First-principles data

Within optB88-vdW, a neutral germanium vacancy (site 1 of 3) in hexagonal ordered Si0.5Ge0.5 in P-6m2 (36-atom supercell) (remark: doubtful) is found to have a net spin magnetization integrated over the cell of 0.378 μ_B and a maximum local spin moment of 0.029 μ_B. Within rMGGAC, a sheet of Au2BrI (remark: doubtful) is found to have an ionization energy of 5.12 eV. monoclinic Ga2 La3 Ni4 in C2/m was studied in MGGAC, where its N(E) within ~0.4 eV of EF equals 0.771 states/eV per atom. V2WFe in Fm-3m was studied in PBEsol+DMFT, where its computed VBM–CBM gap equals 0.00 eV. a (001)-oriented tetragonal Co1 Pt1 surface in P4/nmm (7.2-Å-thick slab) was studied in r²SCAN (remark: doubtful), where its net spin moment equals 1.17 Bohr magnetons per atom. a (10-10)-oriented hexagonal Pt2 Sc3 Sn3 surface in P-62m (6.4-Å-thick slab) was studied in r²SCAN, where its surface energy γ equals 1.44 J m⁻². Within r²SCAN, orthorhombic Ba1 Ca1 Sn1 in Pnma is found to have a computed minimum direct energy gap of 0.546 eV. Within r²SCAN, fluorine substituting for oxygen (site 2 of 2) in orthorhombic Hg1 Na1 O4 P1 in Cmcm (site fraction 1/16) is found to have a lattice constant a of 5.844 Å, a unit-cell parameter b of 9.417 Å, a lattice constant c of 6.618 Å, a mean dopant–nearest-neighbour distance of 1.632 Å and a change in cell volume per atom of 2.391 %. Within HSE, tetragonal Mn1 Rh1 Zr2 in P4/mmm is found to have a Fermi velocity averaged over the Fermi surface of 4.183 10⁵ m/s. Within SOGGA, trigonal Hf2 N4 Zr3 in P-3m1 is found to have a N(E) within ~0.4 eV of EF of 0.457 states/eV per atom. A neutral platinum-on-silicon antisite (6-fold site) in orthorhombic Mg1 Pt4 Sc1 Si2 in Amm2 (24-atom supercell, referenced to the pure elements) was studied in r²SCAN, where its defect formation energy equals 2.05 eV. Zn substituting for Ag (next to 9 Ag and 3 Au) in AuAg5 in P-62m (1 in 30) was studied in SOGGA (remark: doubtful), where its N(E) within ~0.4 eV of EF equals 0.298 states/eV per atom.